Simulation summary

Q: What does HISS give for the (H_i + B_Si) complex in beta-Si3N4 (spin-polarized, total moment 1 μB at charge state -1 and 0 μB at charge state -2, not the lowest-energy structure but a metastable one at charge state -2) (remark: one charge is never the lowest (negative U); it has rearranged away from the named sites; the pair isn't bound at some charges; such values missed their lab check)?
A: The vertical emission energy for radiative capture of an electron by the defect in charge state -1 is 1.05 eV, the Franck-Condon photoionization energy for electron release from charge -2 is 5.19 eV, the vertical luminescence energy for valence-band hole capture, initial defect charge -2 is 1.43 eV and the vertical optical transition energy for hole ionization at q = -1 is 5.57 eV.